With rev-vdW-DF2, we obtain for CH3CH2I* dissociating into CH2CH2I* and H* on Mo (110) precovered with 1.1 methylbenzene per square nanometre (lateral cell area: 1.75 nm²) (remark: not checked against measurements; an adsorbed state may be short-lived) a reaction energy for separately adsorbed reactants and products of 0.14 eV.
With GGA-PBEsol, we obtain for diffusion of the interstitial H along the coincidence interface of Si-terminated NiSi2(111) with Ta-terminated WC-type TaN(0001) (7:12 coincidence cell, rotation angle 10.9°, TaN strained by -1% and -1%) (remark: the same calculation in r2SCAN missed its lab check; an idealized interface) a segregation energy relative to the same defect in bulk NiSi2 (negative = favourable) of -1.67 eV.
With r2SCAN ΔSCF on r2SCAN+rVV10 geometries, we obtain for a C atom (in C8H20N2OTa; bonded to N and 3 C) of the adsorbed product of the step O-Ta(NtBu)(NEt2)2* + H2O → O-Ta(NtBu)(NEt2)(OH)* + HNEt2 (earlier: Ta(NtBu)(NEt2)3 binds at O-H and loses NEt2 as HNEt2) on hydroxylated hexagonal La2O3(0001) surface at a coverage of 10.0 OH nm⁻² (adsorption density 0.83 nm⁻²) (remark: not checked against measurements; one of several forms of this termination; the surface is metastable, as it has a lower form; the product may have lower forms) an initial-state part of the C 1s shift (relative to C bonded to N and 3 C in gaseous Ta(NtBu)(NEt2)3) of -0.58 eV.
With PBE0-D3(BJ) on r2SCAN+rVV10 geometries, we obtain for one Ne atom in amorphous GeSe2 (at one cell's bottleneck, in a ring of 10 Ge and 10 Se atoms, centred 2.5 Å from the nearest atom of the undisturbed glass, closest contact Ne to Se 2.78 Å) (remark: not checked against measurements; a learned potential made the glass) a gas permeation barrier, taken as the maximum insertion energy along the easiest path through the glass with respect to the free gas of 0.27 eV and a percolation barrier for diffusion through the glass, measured from the deepest site of 0.34 eV.
With r2SCAN + harmonic transition-state theory, we obtain for a Si dangling bond (backed by two Si and one O) near the interface of HfO2 on Si(001) (0.6 Å into the Si from interface 2, the lower (001) face of Si against HfO2, total charge 0, reaction: among the atoms of Si-F + H2O, a step that breaks Si-F, Hf-O, O-Hf, Hf-O and O-H and forms Si-O, O-Hf, O-H, Hf-F and Hf-O) (remark: one path at one site in one model; a more direct path may be much lower; an end point may not be fully relaxed; the products have a lower arrangement; only H's modes are counted; no tunnelling; not checked against measurements) a kinetic isotope effect on the reverse rate constant, kH/kD, at 125 °C of 0.9 and a kinetic isotope effect on the reverse rate constant, kH/kD, at 400 °C of 1.1.
With LC-ωPBE-D3(BJ)/SMD//B3LYP-D4, we obtain for Ti–N bond cleavage in Ti(OH)3-NHTi(OH)3 (a cluster model of an oxidized titanium nitride surface) by OH⁻ in aqueous solution (reactants plus 3 explicit H2O, etchant conc. 1 M, hydrolysis route) (remark: this method missed its lab check; the change with temperature is unreliable; the metal has fewer neighbors than in many solids, so may react far more easily than its film; the metal may hold too few waters; ωB97M-V's barriers on metals are below measured ones; forms with a further bridge, which can be much lower, were left out) a log10 of the per-bond transition state theory rate in s⁻¹ at 80 °C in 1 M etchant of 9.9.
Calculations on polar orthorhombic (Pca21) HfO2 with Sr on 3.12% of the cation sites and Ta on 6.25% of the cation sites (zero external stress, random alloy modelled by one Hf29Ta2SrO64 SQS) with HSE06 hybrid DFT (remark: not checked against measurements) yield a mean high-frequency relative permittivity of 4.44.
Calculations on a W atom (bonded to 5 S at 2.37 to 2.41 Å; 2.4 Å from the defect's centre; 3.0 Å into the monolayer WS2 from the other interface) at an S vacancy (charge -1; spin moment 1 μB; 1.5 Å into the monolayer WS2 from the interface) in a stack of a-HfO2-coated WS2 monolayer with HSE06 on HSE06+D3(BJ) geometries (remark: one small model of the interface) yield a ground-state W partial charge from intrinsic atomic orbitals of 0.34 e.
Calculations on the reaction Mg-O + NH3 → Mg-NH2 + H-O of one molecule with one Mg-O bond in amorphous MgSiO3 (at one 1.91 Å bond picked for a low transition state, with the attacked Mg bonded to 5 O, and the leaving O to 1 Si and 2 Mg at angles of 88° and 170° to the bond) with r2SCAN on r2SCAN+rVV10 geometries (remark: barely checked against measurements; a learned potential made the glass; other bonds change too; probably about 0.2 eV too low, to judge by coupled cluster on molecules; the search is unsure in glasses with a metal; the attacked bond doesn't fully break) yield a saddle-point energy (isolated molecule + pristine glass taken as zero) of 0.27 eV.
With r2SCAN meta-GGA, we obtain for Mn on In's site at the P core of the perfect 60° dislocation in cubic indium phosphide (F-43m, No. 216) (Burgers vector 1/2⟨110⟩, line along ⟨110⟩, glide plane (111), core structure: glide set, with a 5/7 ring and a single period, one defect per 16.7 Å of line) a d_min(Mn–X) in bulk, X = any neighboring atom, charge state -1 of 2.46 Å, a q_Löwdin(Mn), bulk, defect charge -1 of 1.09 e and a Hirshfeld magnetic moment of Mn in the bulk in charge state -1 of 4.35 μ_B.
With HSE06 ΔSCF on r2SCAN geometries, we obtain for a Si-for-Hf substitution neighboring a Ta-for-Hf substitution (SiHf–TaHf) in HZO (Pc, No. 7) (polar orthorhombic phase, Hf and Zr in alternate (001) planes, charge -1, atom: Si with 3 O at 1.73 to 1.79 Å, part of the defect) (remark: such values missed their lab check; the frozen core may make Si's shifts 10 to 20% too large) a Si 2p core-level shift with respect to Si_Hf in the 0 charge state of -2.95 eV.
With r2SCAN meta-GGA, we obtain for a N-for-O substitution neighboring a Sc-for-Hf substitution (NO–ScHf) in orthorhombic hafnium oxide (Pca21, No. 29) (charge +2, at a 3-fold site of O, C1 symmetry, atom: the defect's N, with 2 O, 1 Sc and 1 Hf as neighbours) an Einstein frequency along the stiffest axis (all other atoms fixed) of 792 cm⁻¹, an Einstein wavenumber along the intermediate principal axis (all other atoms fixed) of 563 cm⁻¹ and an Einstein-oscillator wavenumber ν̃_E for one atom vibrating along its axis of smallest force constant in an otherwise rigid lattice of 545 cm⁻¹.